DFT results

perovskite CaTiO3 with 1 La for Ca and 1 Na for Ca in 8 formula units (lowest arrangement found, stress-free, space group Pm, pseudocubic axes a ≤ b ≤ c, single domain at 0 K and fixed strain) was studied in r²SCAN+rVV10 with PBEsol's Born charges and ε∞ (remark: this method missed its lab check; the perovskite cell's tilts and polarity may come from its cation order; the cell is polar, so this may be a frozen ferroelectric's response; its force constants are noisier than usual; r2SCAN+rVV10 overestimates undoped CaTiO3's permittivity), where its smallest principal value of the zero-frequency dielectric tensor equals 90.0, its intermediate principal static relative permittivity equals 158 and its largest principal component of the total (electronic + ionic) static dielectric tensor equals 296.
perovskite-type CaTiO3 in which sodium replaces 2 of the calcium atoms and tantalum replaces 2 of the titanium atoms in 8 formula units (single SQS cell clamped at its stress-free shape and volume, P1 space group, pseudocubic setting with a ≤ b ≤ c, one domain, T = 0 K) was studied in GGA-PBEsol (remark: the same calculation in r2SCAN+rVV10 missed its lab check; the perovskite cell's tilts and polarity may come from its cation order; a very soft mode makes the permittivity uncertain along one axis; the cell is polar, so this may be a frozen ferroelectric's response; r2SCAN+rVV10 overestimates undoped CaTiO3's permittivity), where its smallest principal value of the zero-frequency dielectric tensor equals 56.5, its intermediate principal static relative permittivity equals 177 and its largest principal component of the total (electronic + ionic) static dielectric tensor equals 313.